First-principles data

LDA run on tetragonal (P42/nmc) Hf0.5Zr0.5O2 with La on 3.12% of the cation sites, Y on 3.12% of the cation sites and compensating vacancies on 1.56% of the O sites, stress-free, one quasi-random Hf15Zr15LaYO63 cell (remark: the same calculation in r2SCAN+rVV10 missed its lab check; the cell is held, and may deform if free; linear only in small fields) finished: mean static permittivity (at fixed strain) = 45.8, lowest principal static permittivity (at fixed strain) = 22.9, middle principal static permittivity (at fixed strain) = 45.1, highest principal static permittivity (at fixed strain) = 69.4
optB88-vdW//r²SCAN+rVV10 run on TiN(100) (clean surface), tricarbonyl(2,3-dimethylbutadiene)ruthenium adsorbed on a full inhibitor layer of trimethoxy(propyl)silane (bound by Si(nPr)(OMe)3 → SiC5H13O2* + CH3O*; 1.7 per nm²), less one molecule per cell,, 1.78 nm² cell (remark: not checked against measurements) finished: molecular adsorption energy (negative if bound) = -1.58 eV
r2SCAN run on Be-doped polar orthorhombic ZrO₂ (Pca2₁) with Be on 6.25% of cation sites and charge-compensating vacancies on 3.12% of O sites, stress-free, one quasi-random Zr30Be2O62 cell, lowest unconstrained path found for polarization reversal in 32 formula units (remark: not checked against measurements) finished: switching barrier = 47.4 meV per formula unit
r2SCAN run on F on O's site in amorphous In-Ga-Zn oxide (In:Ga:Zn = 3:1:2), at an O site originally bonded to In at 2.09 Å, In at 2.10 Å, In at 2.15 Å, Fermi level at the conduction band minimum, against ½F2 and ½O2 (remark: a learned potential made the glass; not checked against measurements; one site in one model; in a larger cell the conduction band may take its electrons; includes a lasting rearrangement of the glass) finished: formation energy (charge -1) = 0.29 eV